Task: estimate the r2SCAN+rVV10 result for Mn on Ga's site in zinc-blende GaSb (space group F-43m).
Answer: unpaired electrons (charge 0) 4, unpaired electrons (charge -1) 5, local moment on the Mn atom (charge 0, in its PAW sphere) 4.12 μB and local moment on the Mn atom (charge -1, in its PAW sphere) 4.20 μB

Task: estimate the r2SCAN result for rhenium replacing zinc (ReZn) in ZnO (remark: the spin is unsure).
Answer: unpaired electrons (charge +4) 1, unpaired electrons (charge +3) 2, unpaired electrons (charge +2) 1, local moment on the Re atom (charge +4, in its PAW sphere) 0.77 μB and local moment on the Re atom (charge +3, in its PAW sphere) 1.59 μB

Q: What does r2SCAN give for molybdenum replacing aluminum (MoAl) in alpha-AlF3 (space group R-3c) (remark: the spin is unsure)?
A: The unpaired electrons (charge +3) is 0.0, the unpaired electrons (charge +2) is 1, the unpaired electrons (charge +1) is 2, the unpaired electrons (charge 0) is 3, the unpaired electrons (charge -1) is 2 and the local moment on the Mo atom (charge +2, in its PAW sphere) is 0.85 μB.

Task: estimate the r2SCAN result for a carbon interstitial defect (C(i)) in rutile MgF2 (space group P42/mnm) (remark: the spin is unsure; a lower state may be missing; the guest may have taken a host atom's site).
Answer: unpaired electrons (charge -3) 1 and local moment on the C atom (charge -3, in its PAW sphere) 0.38 μB

Q: What does r2SCAN+rVV10 give for Bi on W's site in 2H-WS2 (space group P63/mmc) (remark: the spin is unsure)?
A: The unpaired electrons (charge -2) is 1 and the local moment on the Bi atom (charge -2, in its PAW sphere) is 0.01 μB.

Task: estimate the r2SCAN result for a zinc interstitial defect (Zn(i)) in rutile (TiO2) (remark: a lower state may be missing).
Answer: unpaired electrons (charge +2) 0.0 and unpaired electrons (charge +1) 1

Task: estimate the r2SCAN result for Hf on Si's site in diamond cubic Si (space group Fd-3m).
Answer: unpaired electrons (charge +2) 0.0, unpaired electrons (charge +1) 1, unpaired electrons (charge 0) 0.0 and local moment on the Hf atom (charge +1, in its PAW sphere) 0.24 μB

Task: estimate the r2SCAN result for tantalum replacing gallium (TaGa) in alpha-Ga2O3 (space group R-3c) (remark: the spin is unsure).
Answer: unpaired electrons (charge +2) 0.0 and unpaired electrons (charge +1) 1